Calculated properties

We ran PBE0-D3(BJ)/SMD//B3LYP-D4 on the aqueous cleavage of the Ge-Si bond of Ge(SiH3)3-SiH3 (a cluster model of SiGe) by HF2⁻ with NH4⁺ (3 further explicit waters, etchant at 1 mol/L, its parts already together, direct path with no adduct) (remark: this method missed its lab check) and found that its ΔGRC relative to isolated reactants (T = 25 °C) is 27.2 kJ mol⁻¹, its Gibbs energy of the transition state relative to the separated reactants (Ge-F forms, Si-F forms, Ge-Si breaks and H transfer, 25 °C) is 191.2 kJ/mol and its Gibbs free energy of the product complex relative to the separated reactants at 25 °C is 61.6 kJ mol⁻¹.